Computed values

Calculations on the reaction O-[C2H6ClSi]* + MoCl5 → O-MoCl4* + [C2H6ClSi]Cl at a full inhibitor layer of dichlorodimethylsilane (bound by SiMe2Cl2 + H* → SiC2H6Cl* + HCl; 2.8 per nm²), less one molecule per cell, on non-crystalline SiO₂ with 4.1 surface OH groups per square nanometer (1.45 nm² supercell, gas pressure 10 Pa) with transition-state theory on optB88-vdW//r²SCAN+rVV10 (remark: not checked against measurements; from a constrained structure, not a true saddle; one patch of a glass that a learned potential made; the slab has a lower form; the true top may be higher; with estimated vibrations) yield a log10 of the rate constant of the reaction from the adsorbed state in s⁻¹ (400 °C) of 2.6.

Calculations on Ta3Be2 (P4/mbm) with RPBE + Boltzmann transport (remark: the same calculation in r2SCAN missed its lab check; the phonons aren't converged; the mean free path is too short for Boltzmann transport to be reliable) yield a phonon-limited resistivity at 673 K (along a) of 93.5 μΩ cm, a phonon-limited resistivity at 673 K (along c) of 52.7 μΩ cm and a phonon-limited resistivity at 673 K (averaged over directions) of 74.3 μΩ cm.

With transition-state theory on r²SCAN+rVV10, we obtain for the reaction [C2H3O2]* + Ru(PhEt)(Et-chd) → [C2H3O2]Ru(PhEt)* + Et-chd (Ru(PhEt)(Et-chd) = (1-ethyl-1,4-cyclohexadiene)(ethylbenzene)ruthenium) at a full inhibitor layer of acetic acid (bound by AcOH → C2H3O2* + ½ H2; 7.6 per nm²) on clean ruthenium (0001) surface (1.57 nm² supercell, gas pressure 10 Pa) (remark: not checked against measurements; a higher saddle may lie on the way; from a constrained structure, not a true saddle; with estimated vibrations) a log10 of the net rate per site in s⁻¹, ignoring competing reactions (150 °C) of -34.3, a log10 of the net rate per site in s⁻¹, ignoring competing reactions (250 °C) of -27.8 and a log10 of the net rate per site in s⁻¹, ignoring competing reactions (350 °C) of -23.4.

Calculations on the reaction P=O + HF → P(F)-OH of one molecule with one P=O bond in borophosphosilicate glass with three B and two P to 14 Si (modelled as Si28B6P4O75) (at one 1.46 Å bond picked for a low transition state and for a low product, with the attacked P bonded to 4 O, and the double bond's O to 1 P, at the transition state) with r²SCAN+rVV10 (remark: the glass is a bond-switching model; other bonds change too; the highest of 2 saddles) yield an imaginary wavenumber with the rest of the glass held still of 251 cm-1, a distance from the attacked P to the double bond's O of 1.51 Å, a distance from the attacked P to the molecule's F of 2.64 Å, a distance from the molecule's F to the transferred H of 1.20 Å and a distance from the double bond's O to the transferred H of 1.19 Å.